DFT results

When the intermediate in the aqueous cleavage of the Ge-O bond of GeH3-OH by OH⁻ (3 further explicit waters, etchant at 1 mol/L, associative path; at this point: adduct) is calculated with ωB97M-V/SMD//B3LYP-D4, the Ge-O Wiberg bond order (bond to the leaving group) is 0.44, the intrinsic atomic orbital charge on the central Ge is 0.79 e and the intrinsic atomic orbital charge on the leaving O is -0.93 e.